Computed values

SnCdFe3 (#160), biaxially strained by -1.5% in the (0001) plane / DFT (PBE) / cell length a: 5.218 angstrom / c-axis lattice parameter: 20.07 angstrom / ρ_calc: 8.396 g/cc / mean distance to the closest neighbouring atom: 2.573 angstrom / minimum distance from Sn to its nearest neighbors: 2.626 angstrom / maximum distance from Sn to its first-shell neighbors: 3.014 angstrom
W3MoSe8 (Pmm2), +0.75% biaxial strain in the (010) plane / PBE+D3(BJ) / cell length a: 3.302 angstrom / cell parameter along the b axis: 12.72 angstrom / c-axis lattice parameter: 5.720 angstrom / ρ_calc: 8.844 g/cc / mean distance to the closest neighbouring atom: 2.536 angstrom / minimum distance from Se to its nearest neighbors: 2.531 angstrom
Cs2SiCl2F4 (#139), biaxially strained by -0.5% in the (110) plane / r2SCAN meta-GGA / cell length a: 6.940 angstrom / c-axis lattice parameter: 8.344 angstrom / ρ_calc: 3.643 g/cc / mean distance to the closest neighbouring atom: 2.174 angstrom / minimum distance from Si to its nearest neighbors: 1.684 angstrom / maximum distance from Si to its first-shell neighbors: 1.686 angstrom
Sr6CN2Te (#123), under 3 GPa / DFT (PBEsol) / cell length a: 4.914 angstrom / c-axis lattice parameter: 9.917 angstrom / ρ_calc: 4.808 g/cc / mean distance to the closest neighbouring atom: 2.654 angstrom / minimum distance from Sr to its nearest neighbors: 2.455 angstrom / maximum distance from Sr to its first-shell neighbors: 2.504 angstrom
Co4GeSi3 (P21) / DFT (PBE) / cell length a: 6.320 angstrom / cell parameter along the b axis: 4.482 angstrom / c-axis lattice parameter: 6.356 angstrom / ρ_calc: 7.241 g/cc / mean distance to the closest neighbouring atom: 2.331 angstrom / β (conventional cell): 90.01 deg
MgZn3S3Se (R3m) / DFT (PBE) / cell length a: 3.946 angstrom / c-axis lattice parameter: 38.69 angstrom / ρ_calc: 3.778 g/cc / mean distance to the closest neighbouring atom: 2.387 angstrom
NiRu (#166) / DFT (PBEsol) / cell length a: 2.587 angstrom / c-axis lattice parameter: 12.45 angstrom / ρ_calc: 11.03 g/cc / mean distance to the closest neighbouring atom: 2.557 angstrom
Ga2SbI (P-6m2) / rev-vdW-DF2 / cell length a: 4.128 angstrom / c-axis lattice parameter: 18.67 angstrom / ρ_calc: 4.678 g/cc / mean distance to the closest neighbouring atom: 2.803 angstrom
MoTi4W3Si8 (#6), biaxially strained by -0.8% in the (010) plane / r2SCAN meta-GGA / cell length a: 5.997 angstrom / cell parameter along the b axis: 3.955 angstrom / c-axis lattice parameter: 9.600 angstrom / ρ_calc: 7.756 g/cc / mean distance to the closest neighbouring atom: 2.486 angstrom / minimum distance from W to its nearest neighbors: 2.463 angstrom
Ga3InN2As2 (#6), -0.5% [010] uniaxial strain / DFT (PBE) / cell length a: 6.174 angstrom / cell parameter along the b axis: 3.689 angstrom / c-axis lattice parameter: 6.474 angstrom / ρ_calc: 5.652 g/cc / mean distance to the closest neighbouring atom: 2.124 angstrom / minimum distance from In to its nearest neighbors: 2.287 angstrom
FeMnBi2O6 (#123) / DFT (PBE) / cell length a: 3.860 angstrom / c-axis lattice parameter: 7.815 angstrom / ρ_calc: 8.910 g/cc / mean distance to the closest neighbouring atom: 2.090 angstrom / minimum distance from Mn to its nearest neighbors: 1.930 angstrom / maximum distance from Mn to its first-shell neighbors: 1.931 angstrom
Sn3Si2GeO12 (P2), at 5 GPa / DFT (PBE) / cell length a: 5.821 angstrom / cell parameter along the b axis: 4.977 angstrom / c-axis lattice parameter: 8.202 angstrom / ρ_calc: 4.758 g/cc / mean distance to the closest neighbouring atom: 1.747 angstrom / minimum distance from Ge to its nearest neighbors: 1.762 angstrom
PbGeS2 (Pmc21) / rev-vdW-DF2 / cell length a: 3.928 angstrom / cell parameter along the b axis: 4.273 angstrom / c-axis lattice parameter: 11.13 angstrom / ρ_calc: 6.115 g/cc / mean distance to the closest neighbouring atom: 2.511 angstrom
Ti2ZrHfSi2Ge2 (#6) / r2SCAN meta-GGA / cell length a: 6.812 angstrom / cell parameter along the b axis: 3.758 angstrom / c-axis lattice parameter: 10.39 angstrom / ρ_calc: 7.082 g/cc / mean distance to the closest neighbouring atom: 2.576 angstrom / β (conventional cell): 90.25 deg
Ti3Mg2O8 (#186), +0.75% [0001] uniaxial strain / DFT (PBEsol) / cell length a: 5.895 angstrom / c-axis lattice parameter: 9.425 angstrom / ρ_calc: 3.749 g/cc / mean distance to the closest neighbouring atom: 1.947 angstrom / minimum distance from Mg to its nearest neighbors: 1.958 angstrom / maximum distance from Mg to its first-shell neighbors: 2.113 angstrom
TaVSe5 (I4mm), at 2 GPa / DFT (PBE) / cell length a: 6.638 angstrom / c-axis lattice parameter: 11.35 angstrom / ρ_calc: 4.162 g/cc / mean distance to the closest neighbouring atom: 2.329 angstrom / minimum distance from Se to its nearest neighbors: 2.269 angstrom / maximum distance from Se to its first-shell neighbors: 2.457 angstrom
silica (SiO2) (#40) / DFT (PBEsol) / cell length a: 8.356 angstrom / cell parameter along the b axis: 8.860 angstrom / c-axis lattice parameter: 5.028 angstrom / ρ_calc: 2.144 g/cc / mean distance to the closest neighbouring atom: 1.619 angstrom / minimum distance from Si to its nearest neighbors: 1.619 angstrom; vs measured: SiO2 (hexagonal): density = 2650 kg/m³, or 2.65 g/cm³ (298 K)
VInP2Br2 (#187), -3% [1-100] uniaxial strain / PBE+D3(BJ) / cell length a: 3.602 angstrom / c-axis lattice parameter: 11.76 angstrom / ρ_calc: 4.757 g/cc / mean distance to the closest neighbouring atom: 2.594 angstrom / minimum distance from V to its nearest neighbors: 2.373 angstrom / maximum distance from V to its first-shell neighbors: 2.391 angstrom
YbMn2SbBi (#156), +1.6% [0001] uniaxial strain / DFT (PBEsol) / cell length a: 4.367 angstrom / c-axis lattice parameter: 7.457 angstrom / ρ_calc: 8.274 g/cc / mean distance to the closest neighbouring atom: 2.741 angstrom / minimum distance from Yb to its nearest neighbors: 3.126 angstrom / maximum distance from Yb to its first-shell neighbors: 3.159 angstrom
Mg2Na4CS2 (#123) / DFT (PBE) / cell length a: 4.665 angstrom / c-axis lattice parameter: 8.565 angstrom / ρ_calc: 1.931 g/cc / mean distance to the closest neighbouring atom: 2.607 angstrom
Cd5MgS3Se3 (#156) / DFT (PBE) / cell length a: 4.270 angstrom / c-axis lattice parameter: 20.84 angstrom / ρ_calc: 4.639 g/cc / mean distance to the closest neighbouring atom: 2.574 angstrom / minimum distance from S to its nearest neighbors: 2.465 angstrom / maximum distance from S to its first-shell neighbors: 2.593 angstrom
LiFeGe2O6 (C2/c) / PBE+U / cell length a: 9.823 angstrom / cell parameter along the b axis: 8.965 angstrom / c-axis lattice parameter: 5.302 angstrom / β (conventional cell): 103.7 deg
NbTa3O10 (#38), biaxially strained by -1.2% in the (001) plane / DFT (PBEsol) / cell length a: 7.045 angstrom / cell parameter along the b axis: 7.059 angstrom / c-axis lattice parameter: 9.543 angstrom / ρ_calc: 5.568 g/cc / mean distance to the closest neighbouring atom: 1.861 angstrom / minimum distance from O to its nearest neighbors: 1.842 angstrom
Sr2H2ClBr (#99) / DFT (PBEsol) / cell length a: 4.110 angstrom / c-axis lattice parameter: 7.054 angstrom / ρ_calc: 4.078 g/cc / mean distance to the closest neighbouring atom: 2.676 angstrom / minimum distance from H to its nearest neighbors: 2.457 angstrom / maximum distance from H to its first-shell neighbors: 2.480 angstrom